Simulation summary

AlTaO4 (Cmc21) | PBE (remark: doubtful: the result may have an error that comes from the set-up or the analysis) | mean Al-site bond distance (CN = 7) 2.237 angstrom
Al2YLuO6 (Pm, No. 6) | PBE | mean Al-site bond distance (CN = 7) 2.343 angstrom
aluminum niobate (AlNbO4) (P21, No. 4) | PBE | mean Al-site bond distance (CN = 7) 2.081 angstrom